{"compound": "amorphous Ga2O3", "system": "Ga atom (neighbours O at 1.85, 1.88 and 1.89 Å; H at 2.06 Å; nearest metal Ga at 2.71 Å; 1.79 Å from the defect) with the most spin in its sphere at an O vacancy holding one H (charge 0; as H on metal; the missing O was bonded to 3 Ga; nearest metals Ga at 1.6 Å, Ga at 1.8 Å, Ga at 2.0 Å, Ga at 3.2 Å and Ga at 3.4 Å)", "method": "HSE06 on r2SCAN geometries", "remark": "not checked against measurements; a learned potential made the glass; this method's Ga and In couplings were 30 to 70% too small in two measured radicals; the isotropic part lacks core polarization; this form is never the stable one in HSE06", "A_iso(⁶⁹Ga) [MHz]": 1272, "⁶⁹Ga principal HFCC (smallest in magnitude) [MHz]": 1227, "intermediate-magnitude ⁶⁹Ga A-tensor principal component [MHz]": 1228, "⁶⁹Ga hyperfine coupling Azz (largest-magnitude principal value) [MHz]": 1363}
{"compound": "indium gallium oxide (amorphous, 1 In per 5 Ga)", "system": "Ga atom (neighbours O at 1.80, 1.84 and 1.91 Å; nearest metal Ga at 2.77 Å; 1.78 Å from the defect) with the most spin in its sphere at an O vacancy (charge +1; the missing O was bonded to 3 Ga; nearest metals Ga at 1.7 Å, Ga at 1.8 Å, Ga at 2.3 Å, Ga at 2.7 Å and Ga at 3.4 Å)", "method": "DFT-r2SCAN", "remark": "not checked against measurements; a learned potential made the glass; the structure isn't a minimum in HSE06; this method's Ga and In couplings were 30 to 70% too small in two measured radicals; the isotropic part lacks core polarization; this form is never the stable one in HSE06", "A_iso(⁶⁹Ga) [MHz]": 1399, "⁶⁹Ga principal HFCC (smallest in magnitude) [MHz]": 1343, "intermediate-magnitude ⁶⁹Ga A-tensor principal component [MHz]": 1346, "⁶⁹Ga hyperfine coupling Azz (largest-magnitude principal value) [MHz]": 1507}
{"compound": "indium gallium oxide (amorphous, 1 In per 2 Ga)", "system": "Ga atom (neighbours O at 1.86, 1.88 and 1.89 Å; nearest metal Ga at 3.05 Å; 1.75 Å from the defect) with the most spin in its sphere at an O vacancy (charge +1; the missing O was bonded to 1 In and 2 Ga; nearest metals Ga at 1.8 Å, Ga at 1.9 Å, In at 2.0 Å, Ga at 3.0 Å and Ga at 3.3 Å)", "method": "DFT-r2SCAN", "remark": "not checked against measurements; a learned potential made the glass; this method's Ga and In couplings were 30 to 70% too small in two measured radicals; the isotropic part lacks core polarization; this form is never the stable one in HSE06", "A_iso(⁶⁹Ga) [MHz]": 1899, "⁶⁹Ga principal HFCC (smallest in magnitude) [MHz]": 1844, "intermediate-magnitude ⁶⁹Ga A-tensor principal component [MHz]": 1846, "⁶⁹Ga hyperfine coupling Azz (largest-magnitude principal value) [MHz]": 2006}
{"compound": "gallium zinc oxide (amorphous, 2 Ga per 1 Zn)", "system": "Ga atom (neighbours O at 1.87, 1.88 and 1.88 Å; H at 1.66 Å; nearest metal Zn at 2.90 Å; 1.66 Å from the defect) at an O vacancy holding one H (charge 0; as H on metal; the missing O was bonded to 2 Ga and 1 Zn; nearest metals Ga at 1.7 Å, Ga at 2.1 Å, Zn at 2.2 Å, Ga at 3.1 Å and Ga at 3.3 Å)", "method": "LAK on r2SCAN geometries", "remark": "not checked against measurements; a learned potential made the glass; it may ionize in a larger cell; the isotropic part lacks core polarization; this form is never the stable one in HSE06", "A_iso(⁶⁹Ga) [MHz]": -58.6, "⁶⁹Ga principal HFCC (smallest in magnitude) [MHz]": -51.2, "intermediate-magnitude ⁶⁹Ga A-tensor principal component [MHz]": -61.0, "⁶⁹Ga hyperfine coupling Azz (largest-magnitude principal value) [MHz]": -63.8}
{"compound": "indium gallium oxide (amorphous, 2 In per 1 Ga)", "system": "metal with the most spin at an O vacancy (charge +1)", "method": "LAK on r2SCAN geometries", "remark": "not checked against measurements; a learned potential made the glass; the isotropic part lacks core polarization; such forms are almost never the stable ones; most sites may ionize in a larger cell", "isotropic ⁶⁹Ga hyperfine coupling (mean over 6 sites where that is Ga) [MHz]": 1814, "isotropic ⁶⁹Ga hyperfine coupling (lowest of 6 sites where that is Ga) [MHz]": 1183, "isotropic ⁶⁹Ga hyperfine coupling (highest of 6 sites where that is Ga) [MHz]": 2661, "scatter (1σ) of the isotropic ⁶⁹Ga hyperfine coupling (over 6 sites where that is Ga) [MHz]": 588}
{"compound": "amorphous Ga-Zn oxide (Ga:Zn = 5:1)", "system": "Ga atom (neighbours O at 1.81, 1.82, 1.83 and 1.88 Å; nearest metal Ga at 2.97 Å; 2.27 Å from the defect) at an O vacancy holding one H (charge 0; as H on metal; the missing O was bonded to 3 Ga; nearest metals Ga at 1.8 Å, Ga at 1.9 Å, Ga at 2.3 Å, Ga at 2.9 Å and Ga at 3.3 Å)", "method": "DFT-r2SCAN", "remark": "not checked against measurements; a learned potential made the glass; this method's Ga and In couplings were 30 to 70% too small in two measured radicals; the isotropic part lacks core polarization; this form is never the stable one in HSE06", "A_iso(⁶⁹Ga) [MHz]": 118, "⁶⁹Ga principal HFCC (smallest in magnitude) [MHz]": 114, "intermediate-magnitude ⁶⁹Ga A-tensor principal component [MHz]": 115, "⁶⁹Ga hyperfine coupling Azz (largest-magnitude principal value) [MHz]": 126}
{"compound": "a-In–Ga–Zn–O with cation ratio In:Ga:Zn = 1:3:2", "system": "Ga atom (neighbours O at 1.81, 1.84 and 1.88 Å; nearest metal Zn at 2.93 Å; 1.62 Å from the defect) with the most spin in its sphere at an O vacancy (charge +1; the missing O was bonded to 1 In, 1 Ga and 2 Zn; nearest metals Ga at 1.6 Å, Zn at 1.8 Å, In at 2.6 Å, Zn at 2.8 Å and Ga at 3.4 Å)", "method": "DFT-r2SCAN", "remark": "not checked against measurements; a learned potential made the glass; this method's Ga and In couplings were 30 to 70% too small in two measured radicals; the isotropic part lacks core polarization; this form is never the stable one in HSE06", "A_iso(⁶⁹Ga) [MHz]": 2081, "⁶⁹Ga principal HFCC (smallest in magnitude) [MHz]": 2007, "intermediate-magnitude ⁶⁹Ga A-tensor principal component [MHz]": 2010, "⁶⁹Ga hyperfine coupling Azz (largest-magnitude principal value) [MHz]": 2225}
{"compound": "reduced-density amorphous InGaZnO4 (ρ = 5.53 g cm⁻³)", "system": "Ga atom (neighbours O at 1.80, 1.81 and 1.82 Å; nearest metal Zn at 2.96 Å; 1.92 Å from the defect) at an O vacancy (charge +1; the missing O was bonded to 2 In, 1 Ga and 1 Zn; nearest metals Zn at 1.7 Å, Ga at 1.9 Å, In at 2.3 Å, In at 2.7 Å and Zn at 3.8 Å)", "method": "DFT-r2SCAN", "remark": "not checked against measurements; a learned potential made the glass; this method's Ga and In couplings were 30 to 70% too small in two measured radicals; the isotropic part lacks core polarization; this form is never the stable one in HSE06", "A_iso(⁶⁹Ga) [MHz]": 159, "⁶⁹Ga principal HFCC (smallest in magnitude) [MHz]": 131, "intermediate-magnitude ⁶⁹Ga A-tensor principal component [MHz]": 132, "⁶⁹Ga hyperfine coupling Azz (largest-magnitude principal value) [MHz]": 214}
{"compound": "indium gallium oxide (amorphous, 1 In per 1 Ga)", "system": "Ga atom (neighbours O at 1.87, 1.88, 1.88, 1.93 and 2.11 Å; nearest metal Ga at 3.12 Å; 5.09 Å from the defect) at an O vacancy holding one H (charge 0; as H on metal; the missing O was bonded to 3 In and 1 Ga; nearest metals In at 1.6 Å, Ga at 2.2 Å, In at 2.3 Å, In at 3.3 Å and Ga at 3.6 Å)", "method": "LAK on r2SCAN geometries", "remark": "not checked against measurements; a learned potential made the glass; the isotropic part lacks core polarization; this form is never the stable one in HSE06", "A_iso(⁶⁹Ga) [MHz]": 25.0, "⁶⁹Ga principal HFCC (smallest in magnitude) [MHz]": 23.0, "intermediate-magnitude ⁶⁹Ga A-tensor principal component [MHz]": 23.3, "⁶⁹Ga hyperfine coupling Azz (largest-magnitude principal value) [MHz]": 28.8}
{"compound": "a-In–Ga–Zn–O with cation ratio In:Ga:Zn = 2:1:1", "system": "Ga atom (neighbours O at 1.85, 1.89, 2.01 and 2.16 Å; nearest metal In at 3.00 Å; 1.78 Å from the defect) with the most spin in its sphere at an O vacancy (charge +1; the missing O was bonded to 1 In, 1 Ga and 1 Zn; nearest metals Ga at 1.8 Å, In at 2.3 Å, Zn at 2.6 Å, Ga at 3.4 Å and Zn at 3.5 Å)", "method": "LAK on r2SCAN geometries", "remark": "not checked against measurements; a learned potential made the glass; it may ionize in a larger cell; the isotropic part lacks core polarization; this form is never the stable one in HSE06", "A_iso(⁶⁹Ga) [MHz]": 1888, "⁶⁹Ga principal HFCC (smallest in magnitude) [MHz]": 1830, "intermediate-magnitude ⁶⁹Ga A-tensor principal component [MHz]": 1834, "⁶⁹Ga hyperfine coupling Azz (largest-magnitude principal value) [MHz]": 2001}
{"compound": "gallium zinc oxide (amorphous, 1 Ga per 5 Zn)", "system": "Ga atom (neighbours O at 1.81, 1.84, 1.86 and 1.89 Å; nearest metal Zn at 2.83 Å; 3.3 Å from the defect) at interstitial H (charge 0; as H on metal; nearest metals Zn at 1.6 Å, Zn at 1.7 Å, Zn at 2.6 Å, Zn at 2.7 Å and Ga at 3.3 Å)", "method": "HSE06 on r2SCAN geometries", "remark": "a learned potential made the glass; the structure isn't a minimum in HSE06; this method's Ga and In couplings were 30 to 70% too small in two measured radicals; the isotropic part lacks core polarization; this form is never the stable one in HSE06", "A_iso(⁶⁹Ga) [MHz]": -21.8, "⁶⁹Ga principal HFCC (smallest in magnitude) [MHz]": -20.7, "intermediate-magnitude ⁶⁹Ga A-tensor principal component [MHz]": -22.2, "⁶⁹Ga hyperfine coupling Azz (largest-magnitude principal value) [MHz]": -22.6}
{"compound": "gallium zinc oxide (amorphous, 1 Ga per 2 Zn)", "system": "Ga atom (neighbours O at 1.79, 1.83 and 1.84 Å; nearest metal Ga at 2.88 Å; 1.75 Å from the defect) at an O vacancy (charge +1; the missing O was bonded to 2 Ga and 1 Zn; nearest metals Ga at 1.7 Å, Ga at 1.7 Å, Zn at 2.2 Å, Zn at 2.7 Å and Zn at 3.6 Å)", "method": "LAK on r2SCAN geometries", "remark": "not checked against measurements; a learned potential made the glass; the isotropic part lacks core polarization; this form is never the stable one in HSE06", "A_iso(⁶⁹Ga) [MHz]": 339, "⁶⁹Ga principal HFCC (smallest in magnitude) [MHz]": 290, "intermediate-magnitude ⁶⁹Ga A-tensor principal component [MHz]": 291, "⁶⁹Ga hyperfine coupling Azz (largest-magnitude principal value) [MHz]": 434}
{"compound": "gallium zinc oxide (amorphous, 1 Ga per 1 Zn)", "system": "Ga atom (neighbours O at 1.79, 1.85 and 1.87 Å; nearest metal Ga at 2.60 Å; 1.61 Å from the defect) with the most spin in its sphere at an O vacancy (charge +1; the missing O was bonded to 3 Ga; nearest metals Ga at 1.6 Å, Ga at 1.9 Å, Ga at 2.7 Å, Zn at 3.2 Å and Zn at 3.2 Å)", "method": "DFT-r2SCAN", "remark": "not checked against measurements; a learned potential made the glass; this method's Ga and In couplings were 30 to 70% too small in two measured radicals; the isotropic part lacks core polarization; this form is never the stable one in HSE06", "A_iso(⁶⁹Ga) [MHz]": 951, "⁶⁹Ga principal HFCC (smallest in magnitude) [MHz]": 881, "intermediate-magnitude ⁶⁹Ga A-tensor principal component [MHz]": 887, "⁶⁹Ga hyperfine coupling Azz (largest-magnitude principal value) [MHz]": 1085}
{"compound": "amorphous In-Ga-Zn oxide (In:Ga:Zn = 1:1:4)", "system": "Ga atom (neighbours O at 1.87, 1.89, 1.91 and 1.94 Å; nearest metal Zn at 3.16 Å; 1.93 Å from the defect) at an O vacancy (charge +1; the missing O was bonded to 2 Ga and 2 Zn; nearest metals Ga at 1.8 Å, Ga at 1.9 Å, Zn at 2.5 Å, Zn at 2.7 Å and Zn at 3.3 Å)", "method": "LAK on r2SCAN geometries", "remark": "not checked against measurements; a learned potential made the glass; it may ionize in a larger cell; the isotropic part lacks core polarization; this form is never the stable one in HSE06", "A_iso(⁶⁹Ga) [MHz]": 139, "⁶⁹Ga principal HFCC (smallest in magnitude) [MHz]": 132, "intermediate-magnitude ⁶⁹Ga A-tensor principal component [MHz]": 132, "⁶⁹Ga hyperfine coupling Azz (largest-magnitude principal value) [MHz]": 154}
{"compound": "a-In–Ga–Zn–O with cation ratio In:Ga:Zn = 1:3:6", "system": "Ga atom (neighbours O at 1.81, 1.85, 1.90 and 1.92 Å; nearest metal In at 2.91 Å; 2.73 Å from the defect) at interstitial H (charge 0; as H on metal; nearest metals Zn at 1.8 Å, Zn at 2.4 Å, Ga at 2.7 Å, Ga at 2.8 Å and In at 3.3 Å)", "method": "HSE06 on r2SCAN geometries", "remark": "a learned potential made the glass; the structure isn't a minimum in HSE06; this method's Ga and In couplings were 30 to 70% too small in two measured radicals; the isotropic part lacks core polarization; this form is never the stable one in HSE06", "A_iso(⁶⁹Ga) [MHz]": -23.6, "⁶⁹Ga principal HFCC (smallest in magnitude) [MHz]": -23.2, "intermediate-magnitude ⁶⁹Ga A-tensor principal component [MHz]": -23.6, "⁶⁹Ga hyperfine coupling Azz (largest-magnitude principal value) [MHz]": -24.0}
{"compound": "a-In–Ga–Zn–O with cation ratio In:Ga:Zn = 1:2:1", "system": "Ga atom (neighbours O at 1.85, 1.86, 1.89 and 1.90 Å; nearest metal Zn at 2.79 Å; 2.99 Å from the defect) at interstitial H (charge 0; as H on metal; nearest metals Zn at 1.8 Å, Ga at 2.5 Å, Ga at 2.9 Å, Ga at 3.0 Å and Ga at 3.1 Å)", "method": "HSE06 on r2SCAN geometries", "remark": "a learned potential made the glass; this method's Ga and In couplings were 30 to 70% too small in two measured radicals; the isotropic part lacks core polarization; this form is never the stable one in HSE06", "A_iso(⁶⁹Ga) [MHz]": -16.8, "⁶⁹Ga principal HFCC (smallest in magnitude) [MHz]": -16.3, "intermediate-magnitude ⁶⁹Ga A-tensor principal component [MHz]": -17.0, "⁶⁹Ga hyperfine coupling Azz (largest-magnitude principal value) [MHz]": -17.2}
{"compound": "a-In–Ga–Zn–O with cation ratio In:Ga:Zn = 1:4:1", "system": "Ga atom (neighbours O at 1.83, 1.85, 1.88 and 1.89 Å; nearest metal Ga at 3.02 Å; 4.37 Å from the defect) at an O vacancy holding one H (charge 0; as H on metal; the missing O was bonded to 2 Ga and 1 Zn; nearest metals Ga at 1.8 Å, Ga at 2.0 Å, Zn at 2.1 Å, Ga at 2.9 Å and Ga at 3.6 Å)", "method": "LAK on r2SCAN geometries", "remark": "not checked against measurements; a learned potential made the glass; it may ionize in a larger cell; the isotropic part lacks core polarization; this form is never the stable one in HSE06", "A_iso(⁶⁹Ga) [MHz]": 218, "⁶⁹Ga principal HFCC (smallest in magnitude) [MHz]": 214, "intermediate-magnitude ⁶⁹Ga A-tensor principal component [MHz]": 214, "⁶⁹Ga hyperfine coupling Azz (largest-magnitude principal value) [MHz]": 228}
{"compound": "indium gallium oxide (amorphous, 3 In per 1 Ga)", "system": "Ga atom (neighbours O at 1.82, 1.84 and 1.84 Å; nearest metal Ga at 2.90 Å; 1.74 Å from the defect) with the most spin in its sphere at an O vacancy (charge +1; the missing O was bonded to 1 In and 2 Ga; nearest metals Ga at 1.7 Å, In at 2.1 Å, Ga at 2.1 Å, Ga at 3.2 Å and In at 3.2 Å)", "method": "LAK on r2SCAN geometries", "remark": "not checked against measurements; a learned potential made the glass; the isotropic part lacks core polarization; this form is never the stable one in HSE06", "A_iso(⁶⁹Ga) [MHz]": 1514, "⁶⁹Ga principal HFCC (smallest in magnitude) [MHz]": 1441, "intermediate-magnitude ⁶⁹Ga A-tensor principal component [MHz]": 1443, "⁶⁹Ga hyperfine coupling Azz (largest-magnitude principal value) [MHz]": 1659}
{"compound": "a-In–Ga–Zn–O with cation ratio In:Ga:Zn = 2:3:1", "system": "Ga atom (neighbours O at 1.82, 1.84 and 1.85 Å; nearest metal In at 2.96 Å; 2.19 Å from the defect) at an O vacancy holding one H (charge 0; as H on metal; the missing O was bonded to 2 In and 2 Ga; nearest metals In at 1.7 Å, Zn at 1.8 Å, Ga at 2.2 Å, Ga at 3.2 Å and Ga at 3.6 Å)", "method": "HSE06 on r2SCAN geometries", "remark": "not checked against measurements; a learned potential made the glass; it may ionize in a larger cell; this method's Ga and In couplings were 30 to 70% too small in two measured radicals; the isotropic part lacks core polarization; this form is never the stable one in HSE06", "A_iso(⁶⁹Ga) [MHz]": 623, "⁶⁹Ga principal HFCC (smallest in magnitude) [MHz]": 576, "intermediate-magnitude ⁶⁹Ga A-tensor principal component [MHz]": 583, "⁶⁹Ga hyperfine coupling Azz (largest-magnitude principal value) [MHz]": 709}